Compound  Case  Theory  Bader charge of the Mg atom (defect charge 0) [e]
galena (lead sulphide)  magnesium at the lead position (MgPb)  r²SCAN+rVV10  1.70